First-principles data

Ti₄V₃ (R-3m, rhombohedral), start: r²SCAN / G₀W₀@r2SCAN / inelastic lifetime τ of 2 eV electrons in the G0W0 approximation 4.7 fs / inelastic mean free path of electrons at 2 eV from one-shot GW 0.7 nm / G0W0 quasiparticle lifetime of holes 2 eV below the Fermi level 2.6 fs / hot-hole inelastic mean free path λh at 2 eV from one-shot GW 0.6 nm / inelastic mean free path of electrons at 5 eV from one-shot GW 0.5 nm
YGa3 (Pm-3m) / r2SCAN meta-GGA / compression modulus 73 GPa
MgBe₂N₂ (P-3m1, trigonal), bands: hse06, direction: fastest, kelvin: 300, field: 100, length: 50, alpha: 0.73 / ensemble Monte Carlo (on r2SCAN's valleys corrected by HSE06, with an input set by hand) (remark: with an input chosen by hand) / peak electron drift velocity 1.66 10⁷ cm/s / field E at which electron vd reaches 90% of v_max 550 kV/cm / (v_peak − vd(2E_peak))/v_peak for electrons 9 % / electron drift velocity at 100 kV/cm 0.98 10⁷ cm/s / average electron energy at 100 kV/cm 0.058 eV / mean electron velocity over the first 50 nm of travel (E = 100 kV/cm) 0.93 10⁷ cm/s
Pr2Sn2O7 (Fd-3m) / r2SCAN meta-GGA / crystal density 6.90 g cm⁻³ / energy above the lowest-energy combination of other phases -126 meV/atom
Nd3FeO6 (Cmc21) / Boltzmann equation in r2SCAN+U (remark: without scattering by spins) / r2SCAN+U anisotropy ratio (max/min) of the lattice thermal conductivity at room temperature 1.53 / r2SCAN+U phonon thermal conductivity at room temperature in the direction of poorest heat conduction 3.60 W/(m·K) / r2SCAN+U BTE lattice thermal conductivity κ_lat at room temperature, averaged over x, y and z 4.39 W/(m·K)
beta-V2N (P-31m) / r2SCAN with the coupling to phonons / Sommerfeld constant from r2SCAN with any spin-orbit coupling correction included 5.45 mJ/(mol K²)
MnCoGa (P3m1) / r2SCAN meta-GGA / E_f -0.19 eV per atom
SrYAgS₃ (C2/m, monoclinic) / r2SCAN+rVV10 / calculated electronic band gap 1.10 eV
Hf2Ge (I4/mcm) / r2SCAN meta-GGA / compression modulus 141 GPa
LiBa₂Rh (R3m, rhombohedral) / r2SCAN+rVV10 / crystal density 4.54 g cm⁻³ / energy above the lowest-energy combination of other phases 36 meV/atom / atomisation energy per atom 3.09 eV per atom / total density of states (TDOS) at EF 0.39 per eV per atom
Mg₂ZnAs₂ (P3m1, trigonal) / HSE06 hybrid DFT / calculated direct band gap 1.43 eV
Hf₆CN₂ (P-31m, trigonal) / r2SCAN meta-GGA / avg. imaginary dielectric constant from band-to-band transitions (800–2500 nm) 30.9 / mean absorption cross section per unit volume of a small sphere in water at wavelengths from 700 to 1350 nm 8.2 μm² per μm³ / mean absorption cross section per unit volume of a small sphere in water at wavelengths from 400 to 700 nm 18.1 μm² per μm³
gallium(III) molybdate (Ga₂Mo₃O₁₂) (Pbcn, orthorhombic) / r2SCAN+U+rVV10 / calculated direct band gap 4.28 eV
monoclinic strontium monoaluminate / HSE06 hybrid DFT / lattice contribution to the thermal conductivity at room temperature, maximum over all directions (Boltzmann transport, HSE06) 2.78 W/(m·K)
Nb₄GaC₃ (P6₃/mmc, hexagonal) / r2SCAN meta-GGA / clean-limit λL (r2SCAN, SOC-corrected where applicable) 67 nm / ξ_clean (r²SCAN, incl. spin-orbit coupling correction, if any) 801 nm / λ × mean-squared phonon energy from r2SCAN (SOC correction included, if any) 695 meV² / r2SCAN logarithmically averaged phonon energy ħω_log, with the spin-orbit coupling correction if any 28.6 meV
YPS (Pnma, orthorhombic) / HSE06 hybrid DFT / calculated direct band gap 0.92 eV / calculated E_gap with SO coupling 0.90 eV